Calculated properties

According to r2SCAN, barium on the silicon site (BaSi) in orthorhombic silicon carbodiimide nitride (space group Aea2, No. 41) has a shortest Ba–N bond length, q = 0 of 2.61 Å, a Ba dopant offset from the lattice site at q = 0 of 1.70 Å, a shortest Ba–N bond length, q = -1 of 2.53 Å, a Ba dopant offset from the lattice site at q = -1 of 1.55 Å, a shortest Ba–N bond length, q = -2 of 2.52 Å and a Ba dopant offset from the lattice site at q = -2 of 1.35 Å.